First-principles data

At the PBEsol+DMFT at 600 K with U = 5.2 eV and no U on the anions, paramagnetic, at long wavelengths level, FeRhO₃ (space group R3c) (u: 5.2, double counting: following, bands: pbesol, kelvin: 600, wavelength: 633) shows a long-wave refractive index by DMFT of 3.24.
At the r2SCAN+DMFT at 600 K with no U on the anions, paramagnetic, at long wavelengths level, MgGaCrO4 (space group P4122) shows a long-wave refractive index by DMFT of 2.06.
According to r2SCAN+DMFT at 600 K with no U on the anions, paramagnetic, at long wavelengths, VO (space group Cmcm) has a long-wave refractive index by DMFT of 2.45.
When NiO (Fm-3m) is measured, the refractive index is 2.27 (bunsenite, rock-salt, at 671 nm). At the r2SCAN+DMFT at 600 K with no U on the anions, paramagnetic, at long wavelengths level, bunsenite (NiO) shows a long-wave refractive index by DMFT of 1.98.
According to r2SCAN+DMFT at 600 K with no U on the anions, paramagnetic, at long wavelengths, Ni2O3 (space group Fddd) (double counting: following, bands: r2scan, kelvin: 600, wavelength: 633) has a long-wave refractive index by DMFT of 4.31.
At the r2SCAN+DMFT at 600 K with no U on the anions, paramagnetic, at long wavelengths level, TiNbO₄ (space group Pc) (double counting: following, bands: r2scan, kelvin: 600, wavelength: 633) shows a long-wave refractive index by DMFT of 2.70.
According to PBEsol+DMFT at 600 K with no U on the anions, paramagnetic, at long wavelengths, CaCo2Sb2O8 (space group Cmc21) (double counting: following, bands: pbesol, kelvin: 600, wavelength: 633) has a long-wave refractive index by DMFT of 2.04.
At the r2SCAN+DMFT at 600 K with no U on the anions, paramagnetic, at long wavelengths level, Ni₇GeO₁₂ (space group P1) shows a long-wave refractive index by DMFT of 3.74.